Crystal  Symmetry  System  Functional  Result
Ta3WRu2  P4/mmm  (101) surface, 12.0 Å film  DFT-PBEsol  surface energy 3.4 J/m²
B₂K₂O₆Zr  R3̄m, #166  substitutional Sr on the K site (SrK), 1 out of 8  DFT (r2SCAN)  lattice constant a 5.320 Å; lattice constant c 17.13 Å; mean distance from the doped site to its 9 nearest neighbours 2.720 Å; change in volume per atom -0.975 %